Computed values

Q: What does PBEsol give for YInN2 (space group P4/mmm)?
A: The N(E$_{F}$) is 0.018 states/eV per atom, the G$_{VRH}$ is 107.9 GPa, the aggregate Young's modulus Y (VRH) is 266.1 GPa, the elastic stiffness coefficient c$_{11}$ is 321.1 GPa, the elastic stiffness coefficient c$_{12}$ is 79.60 GPa and the elastic stiffness coefficient c$_{13}$ is 98.80 GPa.

Task: estimate the B3LYP result for AgCsO (space group I4/mmm, No. 139) (initial space group I4/mmm).
Answer: calculated electronic band gap 3.18 eV

Q: What does PBE give for CuI$_{4}$Na$_{3}$ (space group R$\bar{3}$m, No. 166)?
A: The E$_{f}$ is -1.00 eV atom⁻¹.

Q: What does PBEsol give for In$_{5}$P$_{4}$Sb (space group R3m, No. 160) (-1% equibiaxial strain in (11$\bar{2}$0))?
A: The cell parameter along the c axis is 51.69 Å, the calculated density is 5.076 g/cm3, the nearest-neighbor distance averaged over all atoms is 2.554 Å, the shortest Sb–X distance (X in the first shell) is 2.715 Å, the maximum distance from Sb to its first-shell neighbors is 2.795 Å and the ε$_{⊥}$ (normal to the (11$\bar{2}$0) plane) is 0.860 %.

Q: What does PBE+D3(BJ) give for PbSiAs2 (space group R3m) (+1.5% biaxial strain in the (0001) plane, other dimensions held)?
A: The nearest-neighbor distance averaged over all atoms is 2.463 Å, the shortest As–X distance (X in the first shell) is 2.314 Å and the maximum distance from As to its first-shell neighbors is 2.488 Å.

Task: estimate the PBE result for NiRu (space group Pmm2).
Answer: calculated electronic band gap 0.00 eV

Task: estimate the r2SCAN result for antiferroelectric orthorhombic HfO$_{3}$Pb (ε_[010] = +1%, uniaxial) (remark: doubtful).
Answer: directional harmonic mean hole mass ⟨1/m$_{h}$*⟩⁻¹ 0.724 m₀

Q: What does PBE give for Al$_{3}$HgNi$_{12}$ (space group P4/mmm, No. 123)?
A: The net magnetization is 0.19 μ_B/atom.

Task: estimate the MACE-MPA-0+D3(BJ) (machine-learned potential) result for InN$_{3}$Y$_{2}$ (space group C2/m, No. 12).
Answer: V/N 13.8 Å³/atom

Q: What does r2SCAN give for BaHfO$_{9}$Si$_{3}$ (space group P$\bar{6}$c2, No. 188) (+1.6% equibiaxial strain in (0001))?
A: The calculated lowest direct bandgap is 5.263 eV.

Task: estimate the r2SCAN result for tetragonal AlBi2FeO6 (space group P4/mmm).
Answer: electronic density of states near the Fermi level (within about 0.2 eV) 0.119 states/eV per atom, spin polarization near E$_{F}$ -28.57 % and maximum atom-resolved spin moment 3.981 μ_B

Q: What does LDA give for O$_{4}$ScTa (space group Cmc2$_{1}$, No. 36) (remark: doubtful)?
A: The conduction-band effective mass is 2.12 m₀.

Task: estimate the LDA+U result for BiMn$_{2}$O$_{6}$Sc (space group R3, No. 146) (-1.6% equibiaxial strain in (0001)).
Answer: maximum atom-resolved spin moment 4.350 μ_B, strain energy per atom 5.992 meV per atom and mean in-plane stress (negative in compression) -5.209 GPa

Task: estimate the PBE result for Ag$_{2}$NaPS$_{4}$ (space group P$\bar{4}$2$_{1}$m, No. 113).
Answer: calculated electronic band gap 1.46 eV

Q: What does PBE give for rhombohedral CoCuMn2Sb2 (space group R3m)?
A: The electronic density of states near the Fermi level (within about 0.2 eV) is 0.286 states/eV per atom, the spin polarization near E$_{F}$ is 96.12 % and the maximum atom-resolved spin moment is 3.641 μ_B.

Q: What does PBEsol give for In$_{2}$O$_{8}$TaV (space group Amm2, No. 38) (ε_[010] = +2.4%, uniaxial)?
A: The strain energy per atom is 3.196 meV per atom and the axial stress under uniaxial loading (tensile positive) is 3.064 GPa.

Task: estimate the PBE result for Ga$_{3}$InP$_{4}$ (space group Amm2, No. 38) (remark: without LO-TO splitting).
Answer: highest phonon wavenumber at q = 0 (without LO–TO splitting) 350 cm⁻¹

Measurements on Al0.5In0.5N (alloy, wurtzite, P63mc) find an optical gap of 2.56 eV (film, sputtered on sapphire, degenerate n-type 10^20-10^21 cm-3, Burstein-Moss shifted).
Task: estimate the HSE06@PBE result for AlInN$_{2}$ (space group P3m1, No. 156).
Answer: calculated electronic band gap 1.25 eV

Task: estimate the PBE result for Ge$_{5}$Si$_{3}$ (space group P3m1, No. 156).
Answer: cell length a 3.987 Å, cell parameter along the c axis 13.07 Å, calculated density 4.128 g/cm3 and nearest-neighbor distance averaged over all atoms 2.423 Å

Task: estimate the PBEsol+SOC result for a sheet of PbBi2Te4.
Answer: electron affinity 4.92 eV

Task: estimate the GFN1-xTB (tight binding) result for Ga3AlO6 (space group Cm) (+1.5% uniaxial strain along [001]).
Answer: V/N 11.2 Å³/atom

When Rb (Im-3m) is measured, the shear modulus is 0.91 GPa (bcc, 298 K), the Young's modulus is 2.35 GPa (bcc, 300 K, annealed), the C11 is 2.96 GPa (single crystal, 298 K) and the C12 is 2.44 GPa (single crystal, 298 K).
Task: estimate the PBEsol result for Rb (space group Im$\bar{3}$m, No. 229).
Answer: electronic density of states near the Fermi level (within about 0.2 eV) 0.886 states/eV per atom, mean carrier speed at the Fermi energy 7.349 10⁵ m/s, G$_{VRH}$ 0.94 GPa, aggregate Young's modulus Y (VRH) 2.56 GPa, elastic stiffness coefficient c$_{11}$ 3.35 GPa and elastic stiffness coefficient c$_{12}$ 2.82 GPa

Q: What does PBE give for FeLi$_{2}$MnO$_{4}$ (space group I$\bar{4}$m2, No. 119) (ε_[110] = +2%, uniaxial)?
A: The calculated electronic band gap is 0.00 eV.

Task: estimate the PBEsol result for Al$_{2}$AsP (space group P3m1, No. 156) (ε_[0001] = -3%, uniaxial).
Answer: calculated lowest direct bandgap 1.579 eV